Computed values

Crystal; System; Theory; Remark; Result
clean m-HfO2(001); Ru atom (bonded to 10 C) of intact adsorbed RuCp2, at a coverage of 0.95/nm²; PBEsol ΔSCF on r2SCAN+rVV10 geometries; "its lab check passed, but had no case like this; the surface is metastable, as it has a lower form; its calibration, in a metal, may not carry over; a bond of the surface opens; less sure for a transition metal in a compound"; binding energy Eb of the ruthenium 3d5/2 level with respect to the vacuum level of the surface without adsorbates (calibrated to one measured line) 286.22 eV
chlorinated rutile TiO2(110), with 2.6 terminal Cl and 2.6 bridging Cl per nm²; Ru atom (bonded to 4 O) of intact adsorbed RuO4, coverage 0.87 per nm²; r2SCAN ΔSCF on r2SCAN+rVV10 geometries; "its lab check passed, but had no case like this; its calibration, in a metal, may not carry over; less sure, as electrons probably drifted into a level that the hole pulls down; functionals disagree widely; less sure for a transition metal in a compound"; binding energy Eb of the ruthenium 3d5/2 level with respect to the vacuum level of the surface without adsorbates (calibrated to one measured line) 293.49 eV
(2×2)-O/Ru(0001) (0.25 ML, hcp hollow); "surface Ru atom (bonded to 9 Ru, and to Br of the adsorbate; 1.2 Å below the adsorbate-free surface's top heavy atom; one of 3 alike) beside intact adsorbed SiBr4, at a coverage of 0.99/nm²"; RPBE ΔSCF on r2SCAN+rVV10 geometries; "its lab check passed, but had no case like this; at best metastable, as a reacted form is lower"; "Ru 3d5/2 core-level binding energy (CLBE, Fermi-level reference, aligned to one measured peak) 279.63 eV; Ru 3d5/2 core-level shift with respect to the substrate line -0.37 eV"